Computed values

According to DFT-r2SCAN, N at the coincidence interface of Rh(111) with N-terminated WC-type TaN(0001) (solute coverage 1 atom per 1.00 nm², 16:13 coincidence cell, 13.9° rotation, TaN strained 1.5% and 1.5%) (remark: not checked against measurements; an idealized interface, with no sites tried inside the TaN) has a minimum segregation energy over all sites, relative to an interstitial site in bulk Rh (negative if bound) of -0.62 eV.